Compound & Case & Theory & Remark & O K-edge absorption onset at a cross section of 0.25 Mb [eV] & O K-edge XAS centroid (528–548 eV) [eV] & Location of the 1st of 2 maxima in the O K-edge absorption cross-section [eV] & O K-edge XAS peak position (peak 2 of 2) [eV] \\
\hline
a-InGaZnO$_{4}$ & O atom (neighbours Ga at 1.79 Å (which has 4 O), Zn at 1.93 Å (4 O), Zn at 1.94 Å (4 O)), defect-free, quenched sample 8, 1 eV broadening, energy scale calibrated to ZnO's measured peak & r2SCAN with half a core hole & such values missed their lab check; a learned potential made the glass & 532.42 & 538.99 & 538.1 & 545.2 \\